When dissociation of adsorbed BH2OC(CF3)(CHC(CF3)(O)) into adsorbed BHOC(CF3)(CHC(CF3)(O)) and an adsorbed H atom on the (100) surface of Ir is calculated with rev-vdW-DF2 (remark: this method missed its lab check; a lower, chelated state may have been missed), the transition-state energy relative to the adsorbed reactant is 0.01 eV.